Computed values

| Compound | System | Method | Remark | Result |
|---|---|---|---|---|
| (0001) surface of β-Si₃N₄ bearing 6.0 NH₂ and 6.0 NH per nm² | one impact of a neutral 25 eV Ar atom, normally incident, aim offset 0.1 Å from the highest Si atom, line passing H (0.9 Å above the top) at 0.52 Å and N (at the top) at 0.98 Å, slab 0 K, depth origin at the host's highest atom, increasing downward, negative above | r2SCAN molecular dynamics | one trajectory, not a mean | slab KE at t = 44.5 fs 6.94 eV; slab KE at t = 46.9 fs 7.06 eV; slab KE at t = 87.7 fs 6.95 eV; slab KE at t = 118.4 fs 8.57 eV; slab KE at t = 133.1 fs 9.05 eV; slab KE at t = 163.2 fs 7.17 eV |
| fluorinated monoclinic HfO2(-111), with 18.3 F per nm² | one impact of a neutral 50 eV Ar atom, incident at 75° from the normal, on a line that passes 0.66 Å from F 1.8 Å above the top and 1.29 Å from F 1.0 Å above the top, slab at 0 K, depths below the host's highest atom, negative above it | r2SCAN molecular dynamics | one trajectory, not a mean | slab KE at t = 99.2 fs 7.34 eV; slab KE at t = 141.5 fs 8.14 eV; slab KE at t = 389.2 fs 5.11 eV |
| Br-passivated 2×1 Si(100) surface with each dimer atom capped by a single Br | one impact of a neutral 25 eV Xe atom, incident at 0° to the surface normal, trajectory 0.93 Å from Br (height 2.1 Å above the top) and 0.70 Å from a top-level Si, 0 K slab, depth zero at the host's highest atom and increasing inward | r2SCAN molecular dynamics | one trajectory, not a mean | slab KE at t = 65 fs 14.53 eV; slab KE at t = 85.4 fs 15.12 eV; slab KE at t = 139.3 fs 10.27 eV; slab KE at t = 223.3 fs 8.04 eV; slab KE at t = 301.3 fs 5.65 eV; slab KE at t = 367.3 fs 5.66 eV |